the aqueous half-reaction [MoO2Cl(OH)2]²⁻ + H2O + H⁺ + e⁻ ⇌ [MoCl(OH)5]²⁻ was studied in ωB97M-V/C-PCM//B3LYP-D4 with no outer waters (remark: the same calculation in ωB97M-V/SMD missed its lab check), where its standard electrode potential relative to the standard hydrogen electrode (SHE) equals -0.26 V.